We ran PET-OMat-S (machine-learned potential) on NaLi7 [Im-3m] and found that its ΔH_mix from the Im-3m end members Na and Li is 26.19 meV per atom and its Poisson's ratio ν_H in the Hill approximation is 0.347.